Task: estimate the r²SCAN result for AlCu6Ge in P-6m2, No. 187.
Answer: V/N 12 Å³/atom

Task: estimate the GGA-PBEsol result for Y2PtCu in Amm2 (remark: without LO-TO splitting).
Answer: ω_max(Γ) 179 1/cm

Task: estimate the DFT-LDA result for cupric oxide (CuO) in P4_2/mmc, No. 131.
Answer: density of states within about 0.2 eV of the Fermi energy 0.558 states/eV per atom and Fermi-surface average of vF 2.980 10⁵ m/s

Task: estimate the GGA-PBEsol result for InSrCsBr6 in P312, No. 149.
Answer: electron effective mass 0.69 m0

Q: What does GGA-PBEsol give for Ga7P6As in R3m, No. 160?
A: The formation energy from the elements is -0.4 eV per atom.

Task: estimate the HSE result for ZnHgSeS in Cc, No. 9.
Answer: mean interatomic distance between sulfur and its 4 nearest neighbouring atoms 2.464 Å and mean interatomic distance between selenium and its 4 nearest neighbouring atoms 2.565 Å

Task: estimate the r²SCAN+D3(BJ) result for Sb2S2Se in R3m, No. 160.
Answer: formation energy from the elements -0.3 eV per atom

Task: estimate the HSEsol result for ZrLiSe2 in P-3m1, No. 164 (-1.5% uniaxial deformation along [0001]).
Answer: lowest Γ-point phonon frequency excluding acoustic modes (imaginary reported as negative) 152.1 1/cm

Q: What does GGA-PBEsol give for Pd2Fe2Cr in Fmmm, No. 69 (remark: doubtful)?
A: The calculated band gap Eg is 0.0 eV.

Task: estimate the PET-OMat-S (machine-learned potential) result for Sn4S6TeSe in Pm, No. 6 (remark: doubtful: it includes the strain energy of another functional's geometry).
Answer: formation energy referenced to the Pmn21 phases of Sn2S3Se and Sn2S3Te 0.952 meV/atom

Task: estimate the r²SCAN+D3(BJ)-ATM result for In2GaAl2N5 in I-4m2.
Answer: direction-averaged optical dielectric constant 5.778 and directionally averaged long-wavelength refractive index 2.404

Task: estimate the DFT-LDA result for Ga4NAs2Sb in I-42m, No. 121 (at a pressure of 0.5 GPa).
Answer: V/N 20 Å³/atom

Task: estimate the rVV10 result for PtZrS2Se2 in C2/m, No. 12.
Answer: arithmetic mean of the Voigt and Reuss shear moduli 19.15 GPa, VRH Young's modulus 48.57 GPa and Voigt-Reuss-Hill Poisson ratio ν_VRH 0.268

Task: estimate the GGA-PBEsol result for CdMgO2 in R-3m, No. 166 (remark: without LO-TO splitting).
Answer: ω_max(Γ) 493 1/cm

Task: estimate the SevenNet-l3i5 (machine-learned potential) result for Al3CoTa2 in R-3m, No. 166 (-0.5% uniaxial deformation along [11-20]).
Answer: lowest Γ-point phonon frequency excluding acoustic modes (imaginary reported as negative) 70.81 1/cm

Task: estimate the DFT-LDA result for GaBiO3 in Cm, No. 8.
Answer: V/N 13 Å³/atom